First-principles data

crystal  symmetry  case  theory  result
orthorhombic beryllium silicon nitride  -  temperature: 300, bands: hse06, carriers: holes, doping: 19  strained cells' stresses (r²SCAN)  longitudinal elastic constant supplied to AMSET 486 GPa
tetragonal Y$_2$AuH$_4$  I4/mmm  -  r2SCAN  D$_{calc}$ 7.49 g cm⁻³; energy relative to competing phases 171 meV/atom; cohesive energy E$_c$ 3.61 eV/atom; total density of states (TDOS) at E$_F$ 0.18 per eV per atom
NaZnSb  Pbca  -  G0W0 with spin-orbit coupling  calculated band gap 0.74 eV
V3Co2PN  Fd-3m  -  PBEsol  modulus of rigidity 157 GPa; Young's modulus 400 GPa
BaSnF6 (barium hexafluorostannate)  R-3, no. 148  -  r2SCAN  D$_{calc}$ 5.26 g cm⁻³; energy relative to competing phases -105 meV/atom; cohesive energy E$_c$ 4.69 eV/atom
cubic VRuIr$_6$  Fm-3m  -  r2SCAN  calculated band gap 0.00 eV
trigonal Fe$_2$RuTe$_6$  P-31m  -  PBEsol  modulus of rigidity 83 GPa; Young's modulus 200 GPa
monoclinic Ca$_2$InGa$_2$GeSi$_2$O$_{12}$F  P2$_1$/m  -  r2SCAN  formation energy per atom -2.65 eV/atom